Computed values

| Formula | Symmetry | Case | Functional | Remark | Result |
|---|---|---|---|---|---|
| perovskite SrHfO3 with 1 Zn for Hf and 1 O vacancy in 8 formula units | - | lowest arrangement found, stress-free, space group P1, pseudocubic axes a ≤ b ≤ c, single domain at 0 K and fixed strain | LDA | the same calculation in r2SCAN+rVV10 missed its lab check | mean static permittivity 24.7; static permittivity along a 26.5; static permittivity along b 24.1; static permittivity along c 23.6 |
| the reaction Mo((CH3)3CN)2(N(CH3)2)2(g) + CH3CH(CH3)OH(g) → Mo(s) + 2 CH3C(CH3)NH(g) + CH3C(CH3)O(g) + 2 CH3NCH2(g) + 2 CH4(g) | - | - | rev-vdW-DF2 | this method missed its lab check, putting depositions too far uphill | electronic reaction energy 2.68 eV; reaction free energy with each gas at 1 bar (200 °C) -1.61 eV; reaction free energy with each gas at 1 bar (300 °C) -2.41 eV; reaction free energy with each gas at 1 bar (400 °C) -3.20 eV |
| amorphous SiO2 with 4.1 OH per nm² | - | etch step (*O)SiF3 + HF(g) + H2O(g) → *OH + H2O(g) + SiF4(g) (HF breaking the last Si-O back bond, with H2O as the proton's relay; once the site has reacted with 2 HF), at a site where one Si atom starts bonded to F at 1.57, F at 1.57, F at 1.57, O at 1.59 Å, 1.45 nm² cell | rev-vdW-DF2//r2SCAN+rVV10 | r2SCAN+rVV10 missed its lab check on barriers; one patch of a glass that a learned potential made; one site of one small amorphous model; the surface is metastable, as it has a lower form | reverse barrier (from the adsorbed products) 0.18 eV |
| O/H-Ge(110) (one H atop every surface Ge, 0.7 O per nm²) | - | removal of one surface atom as GeO(g), 1.36 nm² cell | rev-vdW-DF2//r2SCAN+rVV10 | not checked against measurements; an upper bound | removal energy (at the easiest site found, with any ligands taken from the surface) 2.85 eV |
| gas-phase electron-impact dissociative ionization of SeH(hmds) to SeH⁺ + hmds, with 2 electrons outgoing | - | hmds: bis(trimethylsilyl)amido | ωB97M-V//ωB97X-D3(BJ) | not checked against measurements | thermochemical threshold energy at 0 K 12.30 eV |
| Ge diffusion along the Σ7 (21-30)[0001] symmetric tilt grain boundary in hcp Ru | - | - | r²SCAN | this method missed its lab check | migration barrier of the pair of substitutional Ge and a vacancy on Ru sites (along [0001]) 2.25 eV; migration barrier of the pair of substitutional Ge and a vacancy on Ru sites (along [4-510]) 2.69 eV; migration barrier of the Ge interstitial or interstitialcy (along [0001]) 0.98 eV |
| a-InGaZnO (In:Ga:Zn = 1:1:2) | - | Ga atom (bonded to 4 O; 3.22 Å from the defect) at two interstitial H from a split H2 (charge 0; as one H on metal and a hydroxyl; the metals nearest to either H are Zn at 1.6 Å, Zn at 2.5 Å, In at 2.6 Å, In at 2.6 Å and In at 2.8 Å) | r²SCAN | not checked against measurements; a learned potential made the glass; with the core hole its sign may differ | initial-state Ga 1s binding-energy shift (relative to its element's mean in the defect-free film) -0.08 eV; initial-state Ga 1s binding-energy shift (relative to the same atom without the defect) -0.14 eV |
| aminated monoclinic HfO2(001), with 3.8 bridging NH2 and 3.8 bridging OH per nm² | - | reaction N-H* + AlMe3 → N-AlMe2* + CH4 (first ligand exchange), 1.06 nm² cell | RPBE//r2SCAN+rVV10 | r2SCAN+rVV10 missed its lab check on barriers | activation barrier (from the adsorbed state) 0.98 eV; transition-state energy (relative to the separated reactants) 0.85 eV; reverse barrier (from the adsorbed products) 1.93 eV |
| Co2Si | Pnma | randomly placed interstitial O atoms, 3.1 per 100 lattice sites, begun with parallel moments | PBEsol | - | root-mean-square displacement of the atoms from their lattice sites 0.11 Å; largest principal strain against the perfect crystal at equal volume (in any cell, uncertain by up to 2 points) 0.8 %; mean number of Si neighbors of an interstitial 2; mean number of Co neighbors of an interstitial 4 |
| Al₀.₇₅Sc₀.₂₅N (wurtzite), O content 6.25% of anion sites, compensating cation vacancies 2.08% of cation sites | - | (0001) film at -3% biaxial strain, one quasi-random Al35Sc12N45O3 cell, uniform polarization reversal through the layered hexagonal structure | r2SCAN+rVV10 | this method missed its lab check; real films switch at far lower fields | intrinsic coercive field from the path's steepest slope (forward) 40.5 MV/cm; intrinsic coercive field from the path's steepest slope (backward) 40.5 MV/cm |
| gas-phase ligand exchange Mo((CH3)3CN)2(N(CH3)2)2 + AlH3 → MoH((CH3)3CN)2(N(CH3)2) + AlH2(N(CH3)2) | - | - | transition-state theory with Eckart tunneling on ωB97M-V//ωB97X-D3(BJ) (ωB97X-V for some structures) | not checked against measurements; in ωB97M-V at 300 °C it's limited by collisions, so only an upper bound; overstated, as the saddle lies below the reactants; the pair may be trapped as a complex | log10 of the reaction probability per collision (100 °C, high-pressure limit) 0.0; log10 of the reaction probability per collision (200 °C, high-pressure limit) 0.0; log10 of the reaction probability per collision (300 °C, high-pressure limit) 0.0; log10 of the reaction probability per collision (400 °C, high-pressure limit) 0.0 |
| Ag/Co(0001) (single adatom, 1.5% biaxial compression) | - | - | RPBE | - | distance to the nearest Co atom (at its lowest site) 2.66 Å; height above the clean surface's outermost atom (at its lowest site) 2.24 Å; Bader charge (at its lowest site) 0.01 e; magnitude of its Hirshfeld spin moment (at its lowest site) 0.01 μB; energy in the hcp hollow less that in the fcc hollow -0.004 eV |